Computed values

Formula & Symmetry & Case & Functional & Remark & Isotropic component of the ¹H hyperfine tensor [MHz] & ¹H dipolar hyperfine coupling T (A∥ = a_iso + 2T) [MHz] & Atomic spin population (Voronoi partitioning) [electrons] \\
\hline
BN & F-43m & interstitial H next to interstitial H, charge +1, spin 1/2, about C3v symmetry, nucleus: H with 1 N at 0.98 Å and 1 B at 1.42 Å, part of the defect, 2.73 Å from the atom with the most spin & r2SCAN on HSE06 geometries & this charge is never the stable one & -10.3 & 12.0 & 0.017 \\